| Compound | Case | Method | Remark | Quadrupole coupling C_Q of ¹⁷O [MHz] |
|---|---|---|---|---|
| amorphous InGaZnO4 of low density (5.53 g/cm³) | O atom (bonded to 2 In and 1 Ga at 1.86 to 2.10 Å), defect-free, quenched sample 6 | LAK on r2SCAN geometries | such values missed their lab check; a learned potential made the glass | 4.40 |